DFT results

When the aqueous cleavage of the Si-C bond of SiF3-CH=CH2 (a cluster model of a low-k film, as made or after a plasma) by F⁻ (3 further explicit waters, etchant at 1 mol/L, associative path) is calculated with ωB97M-V/SMD//B3LYP-D4 (remark: this method missed its lab check; no saddle was found, so a constrained structure stands in for it; in ωB97M-V/SMD it lies below a neighboring minimum, so is no barrier from that side), the first transition-state free energy referenced to the reactants at infinite separation (silicon–fluorine bond formation, 25 °C) is 29.4 kJ/mol.
We ran ωB97M-V/C-PCM//B3LYP-D4 on In-P bond oxidation in an aqueous medium with Cl$_{2}$ as the oxidizing agent (InP represented by an In(OH)$_{2}$(H$_{2}$O)-PH$_{2}$ cluster) (stepwise oxidation mechanism, 3 additional explicit waters, etchant concentration 1 mol/L) (remark: this method missed its lab check; no saddle was found, so a constrained structure stands in for it; includes the metal's uptake of water; the metal may hold too few waters) and found that its relative Gibbs free energy of TS1 vs. separated reactants (P–Cl formation with Cl–Cl cleavage, 25 °C) is -16.5 kJ/mol.
When the wet-etch step in which aqueous F⁻ breaks the Si-O bond of the SiO$_{2}$ cluster model SiF$_{3}$-OSiH$_{3}$ (with 4 extra explicit water molecules and 1 M etchant, via an associative route) is calculated with PBE0-D3(BJ)/SMD//B3LYP-D4 (remark: this method missed its lab check; no saddle was found, so a constrained structure stands in for it), the first transition-state free energy referenced to the reactants at infinite separation (silicon–fluorine bond formation, 25 °C) is 27.9 kJ/mol.
We ran r2SCAN-D4/SMD//B3LYP-D4 on aqueous Si-Ge scission with HF as the etching species (SiH(GeH$_{3}$)F-GeH$_{3}$ cluster for SiGe) (with 3 extra explicit water molecules and 1 M etchant, via an associative route) (remark: this method missed its lab check; in ωB97M-V/SMD it lies below a neighboring minimum, so is no barrier from that side) and found that its ΔG at 25 °C from the separated reactants to the first transition state (Si–F bond formation with hydrogen transfer) is 28.2 kJ/mol and its Gibbs free energy of TS3 (H transfer) relative to the separated reactants at 25 °C is 47.4 kJ/mol.
When aqueous V-O scission with H$_{3}$PO$_{4}$ as the etching species (VO(OH)$_{2}$-OVO(OH)$_{2}$ cluster for V$_{2}$O$_{5}$) (1 M etchant, 3 more waters treated explicitly, bond from the metal to the incoming group forms first) is calculated with LC-ωPBE-D3(BJ)/SMD//B3LYP-D4 (remark: this method missed its lab check; in ωB97M-V/SMD it lies below a neighboring minimum, so is no barrier from that side; includes the metal's uptake of water; the metal may hold too few waters; forms with a further bridge, which can be much lower, were left out), the first transition-state free energy referenced to the reactants at infinite separation (vanadium–oxygen bond formation, 25 °C) is 31.8 kJ/mol.
When Ge–O bond cleavage in Ge(OH)-OGeOH (a cluster model of GeO) by HF together with H$_{3}$O⁺ in aqueous solution (associative mechanism, 3 additional explicit waters, preformed etchant complex at 1 mol/L) is calculated with ωB97M-V/C-PCM//B3LYP-D4 (remark: this method missed its lab check; no saddle was found, so a constrained structure stands in for it), the first transition-state free energy referenced to the reactants at infinite separation (germanium–oxygen bond formation, 25 °C) is 16.6 kJ/mol.
When rupture of the Si-C bond between SiF$_{3}$ and CH=CH$_{2}$ by OH⁻ in water (a cluster model of low-k, pristine or post-plasma) (with 3 extra explicit water molecules and 1 M etchant, via an associative route) is calculated with LC-ωPBE-D3(BJ)/SMD//B3LYP-D4 (remark: this method missed its lab check; no saddle was found, so a constrained structure stands in for it; in ωB97M-V/SMD it lies below a neighboring minimum, so is no barrier from that side), the ΔG at 25 °C from the separated reactants to the first transition state (Si–O bond formation with hydrogen transfer) is 35.9 kJ/mol.
When aqueous Ge-O scission with HCl as the etching species (Ge(OH)-OGeOH cluster for GeO) (associative mechanism, 3 additional explicit waters, preformed etchant complex at 1 mol/L) is calculated with r2SCAN-D4/SMD//B3LYP-D4 (remark: this method missed its lab check; no saddle was found, so a constrained structure stands in for it), the first transition-state free energy referenced to the reactants at infinite separation (germanium–oxygen bond formation, 25 °C) is 17.1 kJ/mol.